{"compound": "Sc5SbTe5", "space_group": "C2/m", "method": "r2SCAN+rVV10", "⟨q_Bader⟩(Sc) [e]": 1.60, "⟨q_Bader⟩(Sb) [e]": -1.69, "⟨q_Bader⟩(Te) [e]": -1.27}
{"compound": "Tl2SrUS4", "space_group": "P2/m", "method": "r2SCAN+rVV10", "⟨q_Bader⟩(Tl) [e]": 0.60, "⟨q_Bader⟩(Sr) [e]": 1.51, "⟨q_Bader⟩(U) [e]": 2.10, "⟨q_Bader⟩(S) [e]": -1.20}